We ran transition-state theory on ωB97M-V//r²SCAN+rVV10 on the reaction [C2H3O2]* + Mo(cht)(CO)3 → [C2H3O2]Mo(cht)(CO)2* + CO (Mo(cht)(CO)3 = tricarbonyl(cycloheptatriene)molybdenum) at a full inhibitor layer of acetic acid (bound by AcOH + NH2* → C2H3O2* + NH3; 4.3 per nm²) on amorphous Si3N4 with 4.3 NH2 and 4.3 NH per 100 Å² of surface (supercell area 1.16 nm², p_gas = 10 Pa) (remark: not checked against measurements; an unconfirmed saddle; its edge-sharing tetrahedra may be unusually reactive; one patch of a glass that a learned potential made; the slab has a lower form; with estimated vibrations) and found that its lg(r_net / s⁻¹) per site, competing pathways excluded, T = 150 °C is -11.6, its lg(r_net / s⁻¹) per site, competing pathways excluded, T = 250 °C is -9.6 and its lg(r_net / s⁻¹) per site, competing pathways excluded, T = 350 °C is -8.2.
When the reaction O-H* + AlMe2(OiPr) → O-AlMe2* + iPrOH (AlMe2(OiPr) = isopropoxodimethylaluminium) at a full inhibitor layer of acetic acid (bound by AcOH + OH* → C2H3O2* + H2O; 3.4 per nm²) on a-SiO2 (4.1 OH/nm²) (supercell area 1.45 nm², p_gas = 10 Pa) is calculated with transition-state theory on rev-vdW-DF2//r²SCAN+rVV10 (remark: not checked against measurements; one patch of a glass that a learned potential made; the slab has a lower form; with estimated vibrations), the lg(r_net / s⁻¹) per site, competing pathways excluded, T = 150 °C is -0.2, the lg(r_net / s⁻¹) per site, competing pathways excluded, T = 250 °C is -0.9 and the lg(r_net / s⁻¹) per site, competing pathways excluded, T = 350 °C is -1.3.
We ran transition-state theory on rev-vdW-DF2//r²SCAN+rVV10 on the reaction MoCl5 → MoCl4* + Cl* at a full inhibitor layer of 1,3-dimethylimidazol-2-ylidene (bound by IMe → C5H7N2* + ½ H2; 3.4 per nm²) on W (110), bare (supercell area 1.48 nm², p_gas = 10 Pa) (remark: not checked against measurements; an unconfirmed saddle; the inhibitors move aside, over an unknown barrier; the product can fall back, so it assumes a further step that takes 1 s; with estimated vibrations) and found that its lg(r_net / s⁻¹) per site, competing pathways excluded, T = 250 °C is 4.1, its lg(r_net / s⁻¹) per site, competing pathways excluded, T = 400 °C is 4.0 and its lg(r_net / s⁻¹) per site, competing pathways excluded, T = 550 °C is 3.6.